ReVS3Se in P3m1 by rVV10 (remark: without LO-TO splitting) -> highest Γ-point phonon frequency 404 cm⁻¹
AgRhSe2 in R-3m by GGA-PBEsol -> lowest Γ-point phonon frequency excluding acoustic modes (imaginary reported as negative) 51.55 cm⁻¹, spectral reflectance at 589 nm 54.91 %, RI at 589 nm 3.362, extinction coefficient κ (λ = 589 nm) 3.286, RI at 193 nm 1.461, extinction coefficient κ (λ = 193 nm) 1.633
RbZnI3 in No. 36 by SevenNet-l3i5 (machine-learned potential) -> average volume per atom 48.9 A^3/atom
MgTl2O2 in No. 166 by HSEsol -> calculated energy gap 1.27 eV
AlNH2 in No. 156 by HSE06+D3(BJ) -> calculated energy gap 5.86 eV
AuCu in No. 187 by GGA-PBEsol -> DOS near EF (about ±0.2 eV) 0.316 states/eV per atom, ⟨vF⟩ 10.83 10⁵ m/s, direction-averaged Drude plasma frequency 8.324 eV, ωp (basal plane) 8.244 eV, ωp ∥ c 8.483 eV, product of resistivity and electron mean free path, averaged over directions 7.957 10⁻¹⁶ Ω m²
CdHg2MgSSe3 in No. 6 by r²SCAN -> mean bond length at the Cd site for 4-fold coordination 2.636 Å, mean bond length at the Hg site for 4-fold coordination 2.649 Å
CaSn2 in No. 164, +4.5% strain along [11-20], no Poisson relaxation by DFT-LDA -> uniaxial tensile stress (negative in compression) 3.016 GPa